Computed values

- BaCa2PAs (P4mm), +0.8% (100) biaxial strain: PBE+D3 theoretical Eg (direct) 1.775 eV
- ruthenium diphosphide (Pnnm), using the RuAs2 cell parameters: HSE06 theoretical Eg (direct) 1.494 eV
- SrHfTa2O8 (Cm), -1.5% biaxial strain in the (001) plane: PBE theoretical Eg (direct) 3.544 eV
- ScZnAlO4 (R3m): r2SCAN theoretical Eg (direct) 3.846 eV
- Ge2PBr, 2D sheet: HSEsol theoretical Eg (direct) 1.701 eV
- BiSbSeTe2 (C2/m), -1.5% (100) biaxial strain: PBE+D3 theoretical Eg (direct) 0.222 eV
- CuPt-ordered InAlP2 (R3m): HSE06@PBE theoretical Eg (direct) 2.166 eV; vs experiment: Al0.5In0.5P (alloy, F-43m): smallest direct gap 2.61 eV (film, 6e+17 carriers per cm³, p-type cladding layer in laser structure, photoreflectance)
- ordered GeS0.5Se0.5, 2D sheet: PBE theoretical Eg (direct) 1.397 eV